Simulation summary

We ran PBE+D3(BJ) on L12 NbRu3 (Pm-3m) (-2.4% biaxial strain in the (001) plane, other dimensions held) and found that its lowest zone-centre optic mode frequency (negative when imaginary) is 163.2 cm^-1.
We ran DFT (PBEsol) on C11b Hf2Cu (uniaxially strained by +1.2% along [001]) and found that its lowest zone-centre optic mode frequency (negative when imaginary) is 124.6 cm^-1.
When a sheet of CrCl3 is calculated with DFT (PBE), the lowest zone-centre optic mode frequency (negative when imaginary) is 104.0 cm^-1.
When InAlO3 (P63/mmc) (at a pressure of 3 GPa) is calculated with DFT (PBE), the lowest zone-centre optic mode frequency (negative when imaginary) is 91.30 cm^-1, the direction-averaged optical dielectric constant is 3.926, the orientationally averaged refractive index in the long-wavelength limit is 1.982 and the birefringence (ne − no) is -0.051.
When InSbSe3 (R3m) (+1.5% biaxial strain in the (0001) plane, other dimensions held) is calculated with r2SCAN+D3(BJ), the lowest zone-centre optic mode frequency (negative when imaginary) is 41.35 cm^-1.
We ran DFT (PBE) on Ge3C5 (P-43m) and found that its lowest zone-centre optic mode frequency (negative when imaginary) is 219.6 cm^-1.
We ran DFT-LDA on Hg3S2Te (P3m1) and found that its lowest zone-centre optic mode frequency (negative when imaginary) is 12.78 cm^-1.
When ordered Hf0.25Zr0.75O2 (I-42m) (at a pressure of 6 GPa) is calculated with SevenNet-l3i5+D3(BJ) (machine-learned potential), the lowest zone-centre optic mode frequency (negative when imaginary) is 92.85 cm^-1.
When LuCo3Ag2 (P6/mmm) is calculated with PET-OMat-S (machine-learned potential), the lowest zone-centre optic mode frequency (negative when imaginary) is -48.78 cm^-1.
We ran DFT (PBE) on Ca4BiNbS8 (C2/m) and found that its lowest zone-centre optic mode frequency (negative when imaginary) is -212.5 cm^-1.
We ran DFT (PBEsol) on Cs2NaInCl6 (Fm-3m) (-0.8% biaxial strain in the (001) plane) and found that its lowest zone-centre optic mode frequency (negative when imaginary) is 16.41 cm^-1, its direction-averaged optical dielectric constant is 2.992, its orientationally averaged refractive index in the long-wavelength limit is 1.730 and its birefringence (ne − no) is 0.001.
We ran DFT (PBEsol) on Tc2Al (I4/mmm) (uniaxial strain ∥ [001]: -2.25%, transverse dimensions constant) and found that its lowest zone-centre optic mode frequency (negative when imaginary) is 280.1 cm^-1.
We ran DFT (PBE) on Al2PAs (P-4m2) (+1.8% shear strain between [100] and [001]) and found that its lowest zone-centre optic mode frequency (negative when imaginary) is 121.0 cm^-1, its direction-averaged optical dielectric constant is 8.807 and its orientationally averaged refractive index in the long-wavelength limit is 2.968.
When InGa2Sb3 (I-4m2) is calculated with PET-OMat-S (machine-learned potential), the lowest zone-centre optic mode frequency (negative when imaginary) is 41.39 cm^-1.
When 1T-niobium(IV) selenide (ε_biax = -1.5% in the (0001) plane) is calculated with optB88-vdW, the lowest zone-centre optic mode frequency (negative when imaginary) is 142.2 cm^-1.
We ran PET-OMat-S (machine-learned potential) on ordered Sc0.5In0.5N (R-3m) (ε_biax = -3.6% in the (0001) plane) and found that its lowest zone-centre optic mode frequency (negative when imaginary) is 138.4 cm^-1.